With TASK, we obtain for Ta2NiSi2 in C2/m, monoclinic a DOS within ~0.2 eV of E_F of 0.138 states/eV per atom.

Calculations on the (100) facet of ThRuSi3 in I4mm, tetragonal (4.2-Å-thick slab) with DFT (PBEsol) yield a DOS within ~0.2 eV of E_F of 0.673 states/eV per atom.

Calculations on a (110)-oriented film of Cr4Al (~9 Å thick ({310} of the parent cubic lattice)) with rev-vdW-DF2 yield a DOS within ~0.2 eV of E_F of 0.752 states/eV per atom.

Calculations on the (311) facet of Mg3Ga in Pm-3m, cubic (11.7-Å-thick slab) with v2-sregTM yield a DOS within ~0.2 eV of E_F of 0.415 states/eV per atom.